Computed values

Formula, Method, Remark, Thermochemical threshold energy at 0 K [eV]
the gas-phase ion-pair formation e⁻ + BMe2(NMe2) → BMe2⁺ + NMe2⁻ + e⁻, CCSD(T)//ωB97X-D3(BJ), not checked against measurements, 10.89
gas-phase dissociative ionization e⁻ + AsH2(vinyl) → AsH(vinyl)⁺ + H + 2 e⁻, CCSD(T)//ωB97X-D3(BJ), not checked against measurements, 11.11
dissociative attachment process e + YBr3 → Br⁻ + YBr2 in the gas phase, B2GP-PLYP-D3(BJ)//ωB97X-D3(BJ), not checked against measurements, 1.36
the gas-phase ion-pair formation e⁻ + CCl2Br → CCl2⁺ + Br⁻ + e⁻, CCSD(T)//ωB97X-D3(BJ), not checked against measurements, 8.09